Q: What does hybrid DFT (HSE06) give for Ru3Ni3Ge2Si2 [Cm, #8] (+0.5% biaxial strain in the (010) plane)?
A: The calculated band gap is 0.0 eV.